Fe2CuLi3O6 (C2/m)
functional: r2SCAN+U
nearest-neighbour bond length d(Cu–O): 2.01 angstrom
nearest-neighbour bond length d(Fe–O): 2.02 angstrom
nearest-neighbour bond length d(Li–O): 2.06 angstrom

Hf3Si (Pm-3n)
functional: DFT (r2SCAN)
ε2 at 3 eV excluding the intraband (Drude) term: 13
ε2 at 5 eV excluding the intraband (Drude) term: 8.7

TcNa3O5 (P3_121)
functional: DFT (r2SCAN)
hole effective mass along the c axis: 9.4 m0

AlZrSc2N (P4/mmm)
functional: DFT (r2SCAN)
average net Bader charge per Sc atom: 1.44 e
average net Bader charge per Zr atom: 1.15 e
average net Bader charge per Al atom: -1.94 e
average net Bader charge per N atom: -2.08 e

IrHfAcO6 (P312)
functional: r2SCAN shifted to the HSE06 gap
calculated offset of the absorption onset above the band gap: 0.00 eV
direct-transition absorption onset at α = 10 × 10⁴ cm⁻¹: 1.69 eV
direct optical absorption coefficient α at λ = 589 nm: 3.6 per μm
ideal PCE at 0.5 μm absorber thickness (direct transitions only): 27.0 %

Ag2Nb3TeS6 (Amm2)
functional: DFT (r2SCAN)
calculated energy band gap: 0.00 eV

CuTmS2 (Pnma)
functional: hybrid DFT (HSE06)
remark: 4f levels left out
calculated energy band gap: 2.69 eV

PbCuLa (P6_3/mmc)
functional: DFT (r2SCAN)
orbital-resolved DOS at EF for La 5d (eV⁻¹ per La atom): 0.29
orbital-resolved DOS at EF for La 4f (eV⁻¹ per La atom): 0.026
orbital-resolved DOS at EF for Cu 3d (eV⁻¹ per Cu atom): 0.040
orbital-resolved DOS at EF for Pb 6s (eV⁻¹ per Pb atom): 0.004
orbital-resolved DOS at EF for Pb 6p (eV⁻¹ per Pb atom): 0.083

V2O3F2 (P-1)
functional: r2SCAN+U
calculated minimum vertical gap between the valence and conduction bands: 0.82 eV

Zn4CoTi5 (P4/mmm)
functional: DFT (r2SCAN)
abs. cross section per particle volume (small sphere in water, 400–700 nm): 14 μm²/μm³
abs. cross section per particle volume (small sphere in water, 700–1350 nm): 4.8 μm²/μm³

CuZnBr3 (C2/m)
functional: r2SCAN+rVV10
electron effective mass parallel to the layers: 0.30 m0
density of states effective mass for electrons: 0.32 m0
effective density of states in the conduction band at 300 K: 4.5e+18 cm⁻³
energy separation to the next conduction band: 0.97 eV
effective mass of holes: 2.8 m0
effective mass of holes within the layers: 1.9 m0

Al2HgTe3S (P1)
functional: DFT (r2SCAN)
r2SCAN gap without SOC: 1.59 eV